| formula | space group | system | functional | remark | mean electron effective mass [m_e] |
|---|---|---|---|---|---|
| Ag2In2IClBr2 | P4mm | - | PBE | - | 0.41 |
| ReVS4 | - | freestanding sheet, -1% biaxial strain in its plane | BLYP | - | 0.57 |
| SrAl2HfO6 | I-42m | - | PBE | - | 1.16 |
| Al2TeSe | R3m | - | optB86b-vdW | - | 0.36 |
| Ag3PO4 | C2/c | +1% biaxial strain in the (010) plane | LDA | - | 0.61 |
| AlGaLa2O6 | P4/mmm | - | PBE | - | 0.61 |
| tetragonal TiPbO3 | P4mm | - | TPSS | doubtful | 0.82 |
| Ti3HfO8 | Pmmm | - | TPSS | - | 0.96 |
| Ga3P2As | Imm2 | - | PBEsol | doubtful | 0.08 |
| TiZrPb2O6 | Pmm2 | - | PBE | doubtful | 1.17 |
| Cd2MnSiO6 | Fm-3m | - | PBEsol | not the ground state | 0.23 |
| NbVLi2O6 | R-3 | - | PBEsol | doubtful | 0.54 |
| SnCdGe2O7 | C2 | +2% uniaxial strain along [100], other dimensions held | LDA | - | 0.23 |
| SnZrSr2O6 | P4/m | - | PW91 | - | 0.44 |
| SnSiO4 | Pmmm | at 5 GPa | PBE | - | 0.26 |
| Cd2HgZnS4 | P3m1 | +1.6% biaxial strain in the (0001) plane | PBE | - | 0.09 |